formula & space group & theory & bulk modulus [GPa] \\
\hline
trigonal RbCrTe2O8 & P-3 & CHGNet 0.3.0 (machine-learned potential) & 21 \\
trigonal ordered Sn0.2Si0.8C & P3m1 & DFT-r2SCAN & 202 \\